Simulation summary

amorphous InGaZnO$_{4}$ generated with a cooling rate of 3 K/ps, Ga atom (bonded to 4 O; 3.52 Å from the defect) at interstitial H (charge -1; as H on metal; nearest metals Ga at 1.6 Å, In at 2.1 Å, Zn at 2.6 Å, Zn at 3.2 Å and Zn at 3.3 Å) by r2SCAN (remark: such values missed their lab check; a learned potential made the glass; usually not the lowest form at this charge; includes a lasting rearrangement of the glass) → gallium-71 quadrupolar coupling C_Q 17.5 MHz, η (EFG) 0.35